DFT results

Compound  Symmetry  Functional  Elongation of the Wulff shape  Flatness of the Wulff polyhedron  Fraction of the Wulff shape covered by the predominant {hkl} family [%]  Wulff-averaged surface energy [J/m2]  Nanoparticle formation energy (size 5 nm) [eV per atom]  Equilibrium crystal shape (ECS) sphericity Ψ
Sc4GeTe3  Cmmm  r2SCAN+rVV10  1.05  1.01  67  0.66  -1.141  0.81